DFT results

Compound & Case & Method & Remark & Initial-state O 1s core-level binding energy shift relative to the O average in the defect-free film [eV] & O 1s BE shift (initial state only, same atom, defective minus pristine) [eV] \\
\hline
amorphous InGaZnO4 of low density (5.24 g/cm³) & O atom (bonded to 1 Ga and 2 Zn; to 1 Ga and 3 Zn without the defect; 3.20 Å from the defect) at an O vacancy (charge +2; the missing O was bonded to 2 Ga and 1 Zn; nearest metals Ga at 2.2 Å, Zn at 2.3 Å, Ga at 2.6 Å, Zn at 3.0 Å and Ga at 3.3 Å) & r²SCAN & not checked against measurements; a learned potential made the glass; the structure isn't a minimum in HSE06; includes a lasting rearrangement of the glass; without the cell's charged background, about 0.2 eV higher per unit of positive charge; with the core hole its sign may differ & -0.50 & -0.84 \\